Calculated properties

According to HSE06, monoclinic O7 Pb1 Ti3 (space group P21/m) has a Δn at 193 nm (HSE06 bands) of 0.389 and a n(193 nm, HSE06) of 2.60.
At the r²SCAN+D4 level, rhombohedral ordered GaGeTe0.5Se0.5 (space group R3m) shows a bulk modulus K of 34 GPa.
At the r2SCAN level, the (10-16) facet of hexagonal B12 Mo1 Nb5 (space group P6/mmm) shows a surface energy per unit area of 1.7 J m⁻².
At the r²SCAN+rVV10 level, KNa3InGa3BiSb15 (space group Pm) shows a magnetic moment of 0.0 μB/atom.
At the PBEsol level, the (11-22) facet of hexagonal B2 Ir1 Ta1 (space group P-6m2) shows a work function of 4.3 eV.
According to r2SCAN, orthorhombic O5 Sr1 Ti2 (space group Pmmn) (temperature: 300) has a largest eigenvalue of κ_lat (r2SCAN, phonon BTE, T = 300 K) of 10.66 W/m-K, a r2SCAN-BTE orientationally averaged lattice thermal conductivity at 300 K in the isotopically pure limit of 7.07 W/m-K, a proportion of heat-carrying phonon scattering due to four-phonon interactions in an r2SCAN BTE calculation at 300 K of 5.1 %, a phonon mean free path at 50% cumulative lattice thermal conductivity at 300 K (BTE, r2SCAN) of 21.9 nm, a r2SCAN phonon thermal conductivity in the a direction at 300 K from Boltzmann transport theory of 6.15 W/m-K and a phonon thermal conductivity along b at 300 K from r²SCAN Boltzmann transport calculations of 10.66 W/m-K.
At the r2SCAN level, GdTa3O6 (space group P6322) (remark: the magnetic order is undecided) shows a magnetic moment of 0.7 μB/atom.
At the r²SCAN+rVV10 level, Li3Ti8Co8NiSn3Sb5 (space group R3m) shows a cell volume per atom of 15 Å3/atom.